{"compound": "ordered Mg0.75Cd0.25Te", "space_group": "P-43m", "system": "Cl_{i} center, chemically ordered alloy", "method": "r²SCAN+rVV10 with HSE06 band edges", "remark": "a lower state may be missing; a further charge may be stable; the guest may have taken a host atom's site", "maximum stable charge state, q_max [e]": 1}
{"compound": "GaAl3P4", "space_group": "P-43m", "system": "Ge on P's site, an ordered alloy", "method": "DD-RSH-CAM", "remark": "this method missed its lab check", "maximum stable charge state, q_max [e]": 1, "lowest stable charge state [e]": -1}
{"compound": "CuAu-I Ga0.5Al0.5As", "system": "vanadium replacing Al, chemically ordered alloy", "method": "DD-RSH-CAM", "remark": "this method missed its lab check", "maximum stable charge state, q_max [e]": 0.00, "lowest stable charge state [e]": -1}
{"compound": "GaAlSb2", "space_group": "P-4m2", "system": "Te on Sb's site, an ordered alloy", "method": "DFT-HSE06", "remark": "this method missed its lab check", "maximum stable charge state, q_max [e]": 1, "lowest stable charge state [e]": 0.00}
{"compound": "ordered AlSb0.5As0.5", "space_group": "P-4m2", "system": "Fe_{i} center, chemically ordered alloy", "method": "r²SCAN+rVV10 with HSE06 band edges", "remark": "a lower state may be missing", "maximum stable charge state, q_max [e]": 1, "lowest stable charge state [e]": 0.00}
{"compound": "ordered Hf0.5Zr0.5O2", "space_group": "P-1", "system": "Pt_{Hf} center, chemically ordered alloy", "method": "DD-RSH-CAM", "remark": "a charge may not be stable; the carriers may be the host's own", "maximum stable charge state, q_max [e]": 2}
{"compound": "YAl3N4", "space_group": "Cm", "system": "Li_{Y} center, chemically ordered alloy", "method": "DFT-HSE06", "remark": "a further charge may be stable", "maximum stable charge state, q_max [e]": 2, "lowest stable charge state [e]": -2}
{"compound": "BiSbTe3", "space_group": "P2/m", "system": "Cr_{i} center, chemically ordered alloy", "method": "r²SCAN+rVV10 with HSE06 band edges", "remark": "a lower state may be missing; a further charge may be stable; a charge may not be stable; this method missed its lab check", "maximum stable charge state, q_max [e]": 2}
{"compound": "α-quartz GeO2", "system": "Sc_{Ge} center", "method": "DD-RSH-CAM", "remark": "this method missed its lab check", "maximum stable charge state, q_max [e]": 3, "lowest stable charge state [e]": -1}
{"compound": "Cu2O", "space_group": "Pn-3m", "system": "Mn_{i} center", "method": "r²SCAN with HSE06 band edges", "remark": "a lower state may be missing; a further charge may be stable", "maximum stable charge state, q_max [e]": 2, "lowest stable charge state [e]": 0.00}
{"compound": "ordered ZnSe0.25S0.75", "space_group": "P-43m", "system": "C_{Se} center, chemically ordered alloy", "method": "DD-RSH-CAM", "remark": "a further charge may be stable; a charge may not be stable", "maximum stable charge state, q_max [e]": 4}
{"compound": "cubic SrTiO3", "space_group": "Pm-3m", "system": "As on O's site", "method": "DD-RSH-CAM", "remark": "this method missed its lab check", "maximum stable charge state, q_max [e]": 7}
{"compound": "ordered AlSb0.125As0.875", "space_group": "F-43m", "system": "Ru_{i} center, chemically ordered alloy", "method": "DFT-HSE06", "remark": "a lower state may be missing; this method missed its lab check", "maximum stable charge state, q_max [e]": 2, "lowest stable charge state [e]": 0.00}
{"compound": "alpha-Si3N4", "space_group": "P31c", "system": "C_{Si} center, Wyckoff position 6c, coordinated by 4 N at an average distance of 1.74 Å", "method": "DFT-HSE06", "maximum stable charge state, q_max [e]": 1, "lowest stable charge state [e]": -2}
{"compound": "antimonselite (Sb2Se3)", "system": "Ba_{Sb} center, Wyckoff position 4c, coordinated by 6 Se at an average distance of 2.95 Å", "method": "DFT-HSE06", "remark": "not checked against measurements", "maximum stable charge state, q_max [e]": 1, "lowest stable charge state [e]": -1}
{"compound": "ordered In0.25Al0.75P", "space_group": "P-43m", "system": "Si_{Al} center, chemically ordered alloy", "method": "DFT-HSE06", "remark": "this method missed its lab check", "maximum stable charge state, q_max [e]": 1, "lowest stable charge state [e]": 0.00}
{"compound": "ordered AlSb0.75As0.25", "space_group": "P-43m", "system": "Sr_{Al} center, chemically ordered alloy", "method": "DD-RSH-CAM", "remark": "this method missed its lab check", "maximum stable charge state, q_max [e]": 0.00, "lowest stable charge state [e]": -1}
{"compound": "Si2CN4", "space_group": "Aea2", "system": "Fe_{Si} center", "method": "r²SCAN with HSE06 band edges", "remark": "this method missed its lab check", "maximum stable charge state, q_max [e]": 1, "lowest stable charge state [e]": -2}
{"compound": "rhombohedral Sb2Te3", "space_group": "R-3m", "system": "Pd_{Sb} center", "method": "r²SCAN+rVV10 with HSE06 band edges", "remark": "a further charge may be stable; this method missed its lab check", "maximum stable charge state, q_max [e]": 0.00}
{"compound": "rhombohedral BaTiO3", "space_group": "R3m", "system": "Ir on Ti's site", "method": "DD-RSH-CAM", "maximum stable charge state, q_max [e]": 4, "lowest stable charge state [e]": -1}
{"compound": "rhombohedral Bi2Se3", "system": "Mo_{Bi} center", "method": "DFT-HSE06", "remark": "this method missed its lab check", "maximum stable charge state, q_max [e]": 1, "lowest stable charge state [e]": 0.00}
{"compound": "ordered Ga0.75Al0.25P", "space_group": "P-43m", "system": "Pb_{Ga} center, chemically ordered alloy", "method": "DFT-HSE06", "remark": "this method missed its lab check", "maximum stable charge state, q_max [e]": 1, "lowest stable charge state [e]": -1}
{"compound": "HfSiO4", "space_group": "I41/amd", "system": "C on Hf's site", "method": "DD-RSH-CAM", "remark": "a further charge may be stable; the carriers may be the host's own; a charge may not be stable", "maximum stable charge state, q_max [e]": 4}
{"compound": "InAlP2", "space_group": "P-4m2", "system": "Nb on In's site", "method": "DFT-HSE06", "remark": "a charge may not be stable", "maximum stable charge state, q_max [e]": 2, "lowest stable charge state [e]": -1}